DFT results

With r2SCAN+rVV10, we obtain for the bilayer with PtSe₂ below and SnSSe above, AbC BaC stacking, SnSSe layered Se-Sn-S from the bottom (stacking listed bottom to top, anions in uppercase, layers strained to a common in-plane lattice constant) (remark: not checked against measurements) a valence band maximum relative to the vacuum above (at 0.34 of the way from Γ to K) of -6.201 eV, a share of the valence band maximum on layer 1 from the bottom of 87 %, a share of the valence band maximum on layer 2 from the bottom of 13 %, a conduction band minimum relative to the vacuum above (at M) of -5.334 eV, a share of the conduction band minimum on layer 1 from the bottom of 5 % and a share of the conduction band minimum on layer 2 from the bottom of 95 %. With LDA, we obtain for ZrSSe on PtSe₂ with the Se plane at the interface (Se-Zr-S upward), AbC BcA stacking (stacking listed bottom to top, anions in uppercase, layers strained to a common in-plane lattice constant) (remark: not checked against measurements) a valence band maximum relative to the vacuum above of -5.705 eV and a conduction band minimum relative to the vacuum above of -5.389 eV. Calculations on a bilayer of MoSiGeN4 (N-Si-N-Mo-N-Ge-N from the bottom) on MoSiGeN4 (N-Ge-N-Mo-N-Si-N from the bottom) in AbBcBbA BcCaCcB stacking (sites lettered from the bottom, anions in capitals) with rev-vdW-DF2 (remark: not checked against measurements) yield a valence band maximum relative to the vacuum above of -5.778 eV and a conduction band minimum relative to the vacuum above of -4.588 eV. With rev-vdW-DF2 with spin-orbit coupling, we obtain for a 4-layer GaSe slab stacked AbbA BaaB AbbA BaaB from bottom to top (stacking notation starts at the bottom, capitals mark anions) (remark: not checked against measurements) a valence band maximum relative to the vacuum above (at 0.11 of the way from Γ to K) of -5.429 eV, a share of the valence band maximum on layer 1 from the bottom of 15 %, a share of the valence band maximum on layer 2 from the bottom of 35 %, a share of the valence band maximum on layer 3 from the bottom of 35 %, a share of the valence band maximum on layer 4 from the bottom of 15 % and a conduction band minimum relative to the vacuum above (at Γ) of -4.397 eV.